Simulation summary

Calculations on Sc₄PdNi₂Cu [R3̄m, No. 166] with r²SCAN yield an energy of formation of -0.54 eV per atom.
With r²SCAN, we obtain for KSnP [R3m, No. 160] an energy of formation of -0.44 eV per atom.
With SCAN+rVV10, we obtain for NaTlSeTe [I2₁2₁2₁, No. 24] (remark: doubtful: it includes the strain energy of another functional's geometry) an energy of formation of -0.52 eV per atom.
With TPSS, we obtain for Ge₃As₄ [P4̄3m, No. 215] (remark: doubtful: it includes the strain energy of another functional's geometry) an energy of formation of -0.01 eV per atom.
Calculations on Al₃Se₂S₂ [C2/m, No. 12] with HSE06 yield an energy of formation of -0.89 eV per atom.
Calculations on SrCaTi2F10 [C2] with LDA (remark: doubtful: it includes the strain energy of another functional's geometry) yield an energy of formation of -3.74 eV per atom.
Calculations on YLuPAsO8 [I-4m2] with r²SCAN yield an energy of formation of -2.94 eV per atom.
With HSE06, we obtain for TiPt₂Ni [P4/mmm, No. 123] an energy of formation of -0.87 eV per atom.
With AM05, we obtain for MgY₂Ag [Fm3̄m, No. 225] an energy of formation of -0.16 eV per atom.
Calculations on Mg₃Au₄Sn [Im3̄m, No. 229] with PET-OMat-S (machine-learned potential) yield an energy of formation of -0.48 eV per atom.
Calculations on Mg₃AuAl₃Si₂ [P6̄2m, No. 189] with rVV10 yield an energy of formation of -0.18 eV per atom.
With PBEsol, we obtain for Ti₂MoSi₆ [C222, No. 21] an energy of formation of -0.66 eV per atom.
Calculations on HfTiAu2 [P4mm] with PET-MAD-S 1.6 (machine-learned potential) yield an energy of formation of -0.50 eV per atom.
With r2SCAN+SOC, we obtain for InAl₃PSb₃ [R3m, No. 160] an energy of formation of -0.31 eV per atom.
With r²SCAN, we obtain for Sr₂CuZnN [P4/mmm, No. 123] an energy of formation of -0.27 eV per atom.
Calculations on RuPdSi₂ [P4/mmm, No. 123] with PET-OMAD-S (machine-learned potential) yield an energy of formation of -0.47 eV per atom.
Calculations on KLiBe₂Bi₂ [P3̄m1, No. 164] with mBEEF yield an energy of formation of -0.12 eV per atom.
Calculations on MgPtPd2 [P4/mmm] with SOGGA11 yield an energy of formation of -0.51 eV per atom.
With AM05, we obtain for InAl₃P₂SbAs [Cm, No. 8] an energy of formation of -0.28 eV per atom.
With PBEsol, we obtain for Ba₂GaTaO₆ [Fm3̄m, No. 225] an energy of formation of -2.88 eV per atom.
With PBEsol, we obtain for Cs2PdS2 [Immm] an energy of formation of -0.95 eV per atom.
Calculations on ZrCuAl₂ [P4/mmm, No. 123] with revTPSS yield an energy of formation of -0.42 eV per atom.
Calculations on BaCaH₂O₂At₂ [Cm, No. 8] with HSE06 yield an energy of formation of -1.99 eV per atom.
With BLYP, we obtain for RbScGeCl₆ [P312, No. 149] an energy of formation of -1.78 eV per atom.